DFT results

Task: estimate the r²SCAN result for BaLaF6 (No. 2).
Answer: shortest F–F distance 1.95 angstrom, La–F nearest-neighbor distance 2.30 angstrom and Ba–F nearest-neighbor distance 2.55 angstrom

Task: estimate the r2SCAN shifted to the HSE06 gap + SOC result for Ba3Al2Bi4 (No. 15).
Answer: calculated absorption onset relative to the band gap 0.00 eV, direct absorption onset at α = 10 μm⁻¹ 1.36 eV, direct absorption coefficient at 589 nm 33 per μm and maximum theoretical PV efficiency for a 0.5-micrometer-thick absorber (direct absorption only) 7.5 %

Task: estimate the r²SCAN result for AgTaMoO6 (No. 163).
Answer: number of 2p electrons per oxygen atom in filled states 4.8 and occupied O 2p band center relative to the valence band maximum -3.86 eV

Task: estimate the r²SCAN result for Hf2Ni2Rh4B (No. 139).
Answer: number of 2p electrons per boron atom in filled states 2.5 and boron 2p band centre (filled states only, Fermi level at zero) -4.95 eV

Q: What does r2SCAN+rVV10 give for cubic potassium hexachlorostannate (No. 225)?
A: The principal component of the electric field gradient at the potassium site is 0.00 ×10²¹ V/m², the principal component of the electric field gradient at the tin site is 0.00 ×10²¹ V/m², the principal component of the electric field gradient at the chlorine site is 15.4 ×10²¹ V/m², the EFG asymmetry parameter η at the Cl site is 0.00, the magnitude of the Cl quadrupole coupling constant is 30.4 MHz and the Cl NQR frequency ν_NQR (highest line) is 15.2 MHz.

Task: estimate the r2SCAN+U shifted to the HSE06 gap result for Sr4Ti3MoO12 (C2/m).
Answer: static refractive index n(0) 2.42, ion-clamped dielectric constant 5.85, refractive index at 589 nm 3.72, long-wavelength birefringence 0.038, double refraction for 589 nm light 0.951 and direct absorption onset at α = 1 μm⁻¹ 2.00 eV

Q: What does r²SCAN give for CuPtSnS4 (Imma)?
A: The imaginary part of the interband dielectric function at 0.5 eV is 18, the imaginary part of the interband dielectric function at 0.75 eV is 14, the imaginary part of the interband dielectric function at 1 eV is 3.8, the imaginary part of the interband dielectric function at 1.25 eV is 1.6, the imaginary part of the interband dielectric function at 1.5 eV is 3.3 and the imaginary part of the interband dielectric function at 2 eV is 8.4.

Q: What does r²SCAN give for NaGaNb(PO4)3 (R3c)?
A: The principal component of the electric field gradient at the phosphorus site is -3.46 ×10²¹ V/m² and the EFG asymmetry parameter η at the P site is 0.55.

Q: What does r²SCAN give for Ti2RhPd2 (No. 63)?
A: The mean interband ε″ (800–2500 nm) is 25.

Task: estimate the r²SCAN result for Ca2Pd6ZnB (No. 166) (remark: metallic, and in good metals electrons carry most of the heat).
Answer: bulk-to-shear modulus ratio 2.66, P-wave velocity V_P 4.63 km s⁻¹, transverse speed of sound 2.32 km s⁻¹, mean sound velocity v_m 2.60 km s⁻¹, Θ_D 297 K and κ_L,min 0.76 W/(m K)

Task: estimate the HSE result for SrLa2Mn3O9 (No. 164).
Answer: largest absolute integrated magnetization in any Mn atomic sphere 3.26 Bohr magnetons

Q: What does r2SCAN + SOC give for Cs7Cd3Br13 (I4/mcm)?
A: The spin splitting of the valence band is 0.00 meV, the VB spin-splitting coefficient α is 0.00 eV Å, the magnitude of the conduction-band spin splitting is 0.00 meV and the spin-splitting coefficient α_CB is 0.00 eV Å.

Task: estimate the r²SCAN result for Na2SrSnS4 (R3c).
Answer: average net Bader charge per Na atom 0.86 e, average net Bader charge per Sr atom 1.58 e, average net Bader charge per Sn atom 1.56 e and average net Bader charge per S atom -1.21 e

Q: What does r²SCAN give for Ti4SnS8 (No. 166)?
A: The Fermi-level DOS projected onto Ti 3d orbitals (per eV per Ti atom) is 1.21, the Fermi-level DOS projected onto Sn 5s orbitals (per eV per Sn atom) is 0.051, the Fermi-level DOS projected onto Sn 5p orbitals (per eV per Sn atom) is 0.10 and the Fermi-level DOS projected onto S 3p orbitals (per eV per S atom) is 0.10.

Task: estimate the r2SCAN+rVV10 result for Tl2RuBrCl5 (No. 42).
Answer: formation energy from the elements -1.00 eV per atom

Task: estimate the r2SCAN+rVV10 result for C10H18P2Sn (No. 15).
Answer: average Bader volume per Sn atom 32.8 Å^3, average Bader volume per C atom 9.5 Å^3, average Bader volume per P atom 23.0 Å^3 and average Bader volume per H atom 7.0 Å^3